First-principles data

formula & space group & system & functional & remark & result \\
\hline
ordered Sn$_{0.75}$Si$_{0.25}$O$_2$ & R$\bar{3}$ & +2.4% biaxial strain parallel to (0001), zero out-of-plane strain & PBEsol & doubtful & mean electronic relative permittivity 5.996; long-wavelength refractive index (mean over directions) 2.449 \\
ordered Cd$_{0.5}$Zn$_{0.5}$S & Pm & biaxial ε$_∥$ = +1.5%, (001) plane & PBEsol & - & calculated smallest direct gap 1.267 eV \\
NaTl-type LiCd & Fd-3m & - & LDA & - & density of states within about 0.2 eV of the Fermi level 0.341 states/eV per atom; mean Fermi velocity 9.996 10⁵ m/s \\
anti-CdI2-type W$_2$C & - & biaxial ε$_∥$ = -1.6%, (0001) plane & PBEsol & - & lowest optical phonon at the zone centre (negative if imaginary) 126.1 cm⁻¹ \\
Sr2PbTiO6 & P4/mmm & - & PBE & - & volume 14.0 Å³ per atom \\
SSb$_2$SeTe & R3m, #160 & biaxially strained by +0.75% in the (0001) plane & PBE+D3 & - & calculated smallest direct gap 0.466 eV \\
WReS4 & Cm & +3% biaxial strain in the (100) plane & r2SCAN+D3(BJ) & - & volume 18.5 Å³ per atom \\
In & I4$_1$/amd & - & PBEsol & - & density of states within about 0.2 eV of the Fermi level 0.529 states/eV per atom; mean Fermi velocity 13.21 10⁵ m/s \\
Pt$_3$CoGeSi$_3$ & Pm & - & optB88-vdW & - & density of states within about 0.2 eV of the Fermi level 0.306 states/eV per atom \\
ordered Cd$_{0.5}$Hg$_{0.5}$Te & P3m1 & biaxial ε$_∥$ = +0.5%, (0001) plane & HSE06 & - & calculated band gap 0.34 eV \\
zinc-blende Si$_{0.5}$Sn$_{0.5}$ & - & - & PBEsol & - & volume 27.0 Å³ per atom \\
FeCoNi & P3m1 & - & EAM (force field) & - & volume 11.2 Å³ per atom \\